{"formula": "non-crystalline InGaZnO4 formed by cooling at 270 kelvin per picosecond", "case": "In atom (bonded to 6 O at 2.08 to 2.36 Å), quenched sample no. 7, free of defects", "xc": "r²SCAN with semicore states", "remark": "such values missed their lab check, which had only other elements; a learned potential made the glass; the sign means little, as η is near 1", "¹¹⁵In NQCC (C_Q) [MHz]": 206}
{"formula": "In-Ga-Zn oxide (amorphous, 4:1:1 metal atomic ratio)", "case": "In atom (bonded to 6 O at 2.11 to 2.24 Å), quenched sample no. 1, free of defects", "xc": "r²SCAN with semicore states", "remark": "such values missed their lab check, which had only other elements; a learned potential made the glass", "¹¹⁵In NQCC (C_Q) [MHz]": 138}
{"formula": "In-Ga-Zn oxide (amorphous, 2:1:1 metal atomic ratio)", "case": "In atom (bonded to 6 O at 2.14 to 2.26 Å) (the lower in coupling of 2 such), quenched sample no. 3, free of defects", "xc": "LAK on r²SCAN geometries", "remark": "such values missed their lab check, which had only other elements; a learned potential made the glass", "¹¹⁵In NQCC (C_Q) [MHz]": -130}
{"formula": "indium gallium oxide (amorphous, 3 In per 1 Ga)", "case": "In atom (neighbours O at 2.08, 2.16, 2.22, 2.24 and 2.31 Å; H at 1.96 Å; nearest metal In at 3.04 Å; 1.96 Å from the defect) at an O vacancy holding one H (charge +1; as H on metal; the missing O was bonded to 3 In and 1 Ga; nearest metals In at 2.0 Å, In at 2.2 Å, In at 2.3 Å, Ga at 2.9 Å and In at 3.7 Å)", "xc": "r²SCAN", "remark": "such values missed their lab check, which had only other elements; a learned potential made the glass", "¹¹⁵In NQCC (C_Q) [MHz]": -201, "quadrupolar asymmetry parameter ηQ": 0.31}